HSE06 predicts that rhombohedral Ba4SiGe [R-3m] has a theoretical bandgap energy of 0.37 eV.
HSE06 predicts that orthorhombic HgMgSe2 (100) [Pna21] (11.1 Å thick film) has a theoretical bandgap energy of 2.15 eV.
HSE06 predicts that tetragonal Pt4Sc5Mg (101) [P4/mmm] (9.8 Å thick film) has a theoretical bandgap energy of 0.00 eV.
HSE06 predicts that orthorhombic AlGaNAs (110) [Pmn21] (12.6 Å thick film) has a theoretical bandgap energy of 0.80 eV.
HSE12 predicts that orthorhombic InSc2N3 [Pmmn] has a theoretical bandgap energy of 2.41 eV.
r2SCAN gives orthorhombic Pt12VTa3 [Fmm2] a theoretical bandgap energy of 0.00 eV.
HISS predicts that a two-dimensional structure of monoclinic Hf5S7Se3 [Cm] (1L) has a theoretical bandgap energy of 2.07 eV.
EV93 gives orthorhombic Ni5PtFe2 [Pbam] a theoretical bandgap energy of 0.00 eV.
PBEsol predicts that a (110) surface slab of Au2Nb3 (ca. 10 Å thick, outermost niobium exchanged for titanium) has a theoretical bandgap energy of 0.00 eV.
PBEsol predicts that trigonal Ga3InZn4Ag4 [P3m1] has a theoretical bandgap energy of 0.00 eV.
optPBE-vdW gives the (010) surface of Al2BAs3 [Imm2] (5.7 Å film) (remark: doubtful: the gap is so narrow that the bands may be crossed or inverted) a theoretical bandgap energy of 0.07 eV.
r2SCAN+rVV10 gives monoclinic Bi4SrBaO12 [C2/m] a theoretical bandgap energy of 1.71 eV.